## PtMn₃ (space group Pm3̄n)
DFT-LDA results
net magnetic moment: 2.10 μB per atom

## GaMnPd₂ (space group Fm3̄m)
rVV10 results
net magnetic moment: 1.02 μB per atom

## Ni₂Sr₃O₅ (space group Cmmm)
BEEF-vdW results
net magnetic moment: 0.04 μB per atom

## Mn₂C (space group I4/mcm)
PBEsol+SOC results
net magnetic moment: 0.41 μB per atom

## AuPt₄CrP (space group P4/mmm)
HSE results
net magnetic moment: 0.61 μB per atom

## Ni₂Pt₂CoFe (space group P6̄m2), at p = 4 GPa
GGA-PBEsol results
net magnetic moment: 1.13 μB per atom

## MgPt2Ni (space group P4/mmm), spins alternating (001) planes
HSE results
net magnetic moment: 0.00 μB per atom

## MnAg₂GeO₅ (space group P4/nmm)
PBE+U results
net magnetic moment: 0.33 μB per atom

## InTbS₂ (space group R3̄m)
WC results
net magnetic moment: 1.49 μB per atom

## NiO (space group R3̄m), ε = +1.5% along [11̄00], all other strain components zero
r²SCAN results
net magnetic moment: 0.00 μB per atom

## MnCdBaO₄ (space group Fmm2)
GGA-PBEsol results
remark: doubtful: it relaxed to a cell whose proportions differ from the given one's by over 8%
net magnetic moment: 0.00 μB per atom

## ordered V₃Al₀.₅Ga₀.₅ (space group P4̄m2)
r²SCAN results
net magnetic moment: 0.38 μB per atom

## EuIrPb (space group P4/nmm), at 4 GPa
DFT-LDA results
net magnetic moment: 2.27 μB per atom

## SnVS₂Se₂ (space group P3̄m1), constrained to the NbSnS₂Se₂ lattice
rev-vdW-DF2+SOC results
net magnetic moment: 0.17 μB per atom

## VS₂ (space group Pa3̄)
DFT-LDA results
remark: doubtful: this method may have relaxed the cell to another structure than the given one
net magnetic moment: 0.42 μB per atom

## RuCo₄Rh₃ (space group Cm)
r²SCAN results
net magnetic moment: 1.48 μB per atom